Calculated properties

the Σ11 (7 7 10)/(1 1 14)[1-10] asymmetric tilt grain boundary in bcc Mo was studied in RPBE (remark: not checked against measurements), where its interfacial work of separation equals 3.90 J/m^2. the Rh/F/Rh sandwich with fcc (111) leads and an F coverage of 12.4 atoms/nm² (stack order from bottom to top, close-packed directions parallel, twin-related electrodes) was studied in RPBE (remark: the same calculation in r2SCAN missed its lab check; an idealized interface), where its work of separation W_sep at the weakest plane equals 0.70 J/m^2. the Ir/O/Ir sandwich with fcc (111) leads and an O coverage of 3.5 atoms/nm² (stacking from bottom to top, close-packed rows parallel, leads aligned) was studied in r²SCAN (remark: this method missed its lab check; an idealized interface), where its work of separation W_sep at the weakest plane equals 3.80 J/m^2. the Σ25 (534)[11-2] symmetric tilt grain boundary in bcc W was studied in PBEsol (remark: not checked against measurements), where its interfacial work of separation equals 5.47 J/m^2. the Σ3 (441)/(225)[1-10] asymmetric tilt grain boundary in CsCl-type IrAl was studied in PBEsol (remark: not checked against measurements), where its interfacial work of separation equals 3.55 J/m^2. Within RPBE, [1-210](10-13) STGB of hcp Hf (remark: not checked against measurements) is found to have an interfacial work of separation of 3.19 J/m^2. the Σ99(771)[1-10] symmetric tilt GB in fcc Al was studied in r²SCAN (remark: not checked against measurements), where its interfacial work of separation equals 1.78 J/m^2. Within RPBE, the Σ3 (111)[1-10] symmetric tilt grain boundary in bcc Ta (remark: not checked against measurements; a lower structure may exist; may depend on the cell's size) is found to have an interfacial work of separation of 3.91 J/m^2. Within PBEsol, the hcp Ru(0001)/12.3 Si atoms per nm²/hcp Ru(0001) junction (written bottom/top, parallel close-packed rows) (remark: the same calculation in r2SCAN missed its lab check; an idealized interface; the parted faces rebuild; a lower structure may exist) is found to have a work of separation W_sep at the weakest plane of 4.42 J/m^2. Within r²SCAN, the (111)-oriented CoSi2–F–CoSi2 sandwich with Si-terminated CaF2-structure leads and 3.3 interlayer atoms per nm² (stacking from bottom to top, close-packed rows parallel, leads aligned) (remark: this method missed its lab check; an idealized interface) is found to have a work of separation W_sep at the weakest plane of 2.19 J/m^2. the Σ3 (112)[1-10] symmetric tilt grain boundary in rock-salt ZrN was studied in RPBE (remark: not checked against measurements), where its interfacial work of separation equals 2.07 J/m^2. the Σ27 (552)[1-10] symmetric tilt grain boundary in CsCl-type NiAl was studied in RPBE (remark: not checked against measurements; the cut leaves faces that lie above the crystal's plain ones), where its interfacial work of separation equals 2.38 J/m^2.